Formula & Symmetry & Case & Theory & Remark & Result \\
\hline
CsB3S5 & P1 & - & DFT-r2SCAN & - & electron band mass 1.09 mₑ \\
TaAlSn2O6 & R-3 & on the lattice of Ge2AlTaO6 & DFT-HSE06 & - & theoretical bandgap energy 1.82 eV \\
PdSmGe & Cmcm & - & PET-OMat-S (machine-learned potential) & - & Debye temperature derived from elastic moduli 241.6 K \\
Cr5MgS8 & F-43m & - & DFT-PBEsol & - & density of states within about 0.4 eV of the Fermi energy 0.319 states/eV per atom; spin polarisation of the electronic states near the Fermi level 96.10 %; largest local magnetic moment (spin contribution) 3.116 Bohr magnetons \\
Hf2PtSe3Te3 & Cm & -0.8% uniaxial strain along [100] & HSE06+D3 & - & mean atomic volume 26.4 A^3/atom \\
Sn3Ge3STe5 & Cm & - & M05-2X & doubtful & theoretical minimum vertical band gap 2.101 eV \\
LiYBaSSe2 & Cmcm & - & AM05 & - & electron band mass 0.44 mₑ \\
PbTl2F2I4 & I4/mmm & - & DFT-HSE06 & - & mass density 6.122 g/cm³; mean nearest-neighbor separation 2.822 Å; lattice parameter along the a axis 8.202 Å; unit-cell parameter c 9.366 Å; average nearest-neighbor distance at the 12-coordinate Tl site 3.854 Å \\
Sn3Li2GeTe6 & C2/m & - & vdW-DF-cx & - & density of states within about 0.4 eV of the Fermi energy 0.364 states/eV per atom \\
C6H11NO2 & P-1 & +1.5% uniaxial strain along [010] & rVV10 & - & strain energy per atom 0.017 meV atom⁻¹ \\
ZnNi2RuSc4 & R-3m & - & TM & doubtful: the k-mesh, or the interpolation on it, may be too coarse & density of states within about 0.2 eV of the Fermi energy 0.599 states/eV per atom \\
Cu3Pt4Mn & Pmmm & - & DFT-HSE06 & - & net magnetization 0.59 Bohr magnetons per atom \\
TaRhAuZn & I-4m2 & - & PBEsol+DMFT & - & largest paramagnetic-state d-shell local moment at long times 0.089 Bohr magnetons; maximum equal-time d-shell moment 1.187 Bohr magnetons; mass enhancement m*/m 1.037 \\
AgNiY & Pmma & - & DFT-PBEsol & - & density of states within about 0.2 eV of the Fermi energy 0.734 states/eV per atom \\
Nb2MgS4 & Imm2 & at 4 GPa & DFT-PBEsol & - & mean atomic volume 17.3 A^3/atom \\
Mo2Co5Rh & Amm2 & +3% biaxial strain in the (010) plane & DFT-PBEsol & - & largest Mo–ligand distance in the first coordination shell 2.694 Å; strain component in the direction normal to (010) -1.931 % \\
Sn6Ge5Si & P3m1 & -0.8% biaxial strain in the (0001) plane & DFT-r2SCAN & - & density of states within about 0.4 eV of the Fermi energy 0.162 states/eV per atom; mean in-plane stress σ_∥ (positive = tensile) -0.928 GPa \\
Li4OBr2 & I4/mmm & - & r2SCAN-L & doubtful: the cell isn't fully relaxed & electron band mass 0.45 mₑ \\
Co2PtGe4 & R-3m & - & DFT-r2SCAN & - & heat of formation -0.16 eV per atom \\
CuAuTa & P4/nmm & - & DFT-PBEsol & - & mean atomic volume 15.6 A^3/atom \\
Ir2TiB4 & Immm & - & revTPSS & doubtful: it includes the strain energy of another functional's geometry & heat of formation -0.56 eV per atom \\
Ti2P & Pnma & - & AM05 & doubtful: it includes the strain energy of another functional's geometry & heat of formation -1.19 eV per atom \\
Sn2Ir5 & P4/mmm & - & optB86b-vdW & - & density of states within about 0.2 eV of the Fermi energy 1.060 states/eV per atom \\
Hf3SSe3Te2 & Cm & +1.6% biaxial strain in the (100) plane & DFT (LDA) & - & density of states within about 0.2 eV of the Fermi energy 0.065 states/eV per atom \\